DFT results

AlMe2Cl adsorbed on bare wurtzite ZnO(10-10), coverage 0.75 per nm², intact by HSE06-D3//r²SCAN+rVV10 (remark: not checked against measurements; at best metastable, as a reacted form is lower in r2SCAN+rVV10) => adsorption energy referenced to half a gas-phase [AlMe2Cl]2 molecule -2.28 eV
clean AlN(0001)-(2×2) with Al adatoms, reaction InCH3(g) → InCH3* (adsorption of a growth species), periodic surface cell, 1.00 nm² by r²SCAN+rVV10 (remark: not checked against measurements) => adsorption energy E_ads (negative if bound) -2.57 eV
one Ne atom on free-standing monolayer 1H-WSe2 with two Se vacancies, one in each face and as close as they can be by HSE06-D3(BJ) on r²SCAN+rVV10 geometries (remark: r2SCAN+rVV10 missed its lab check on the few such cases measured) => physisorption energy E_phys (negative if exothermic) -0.054 eV
clean InP(110), reaction P2(g) → P2* (adsorption of a growth species), 1.47 nm² cell by r²SCAN+rVV10 (remark: not checked against measurements) => adsorption energy (negative if bound) -1.13 eV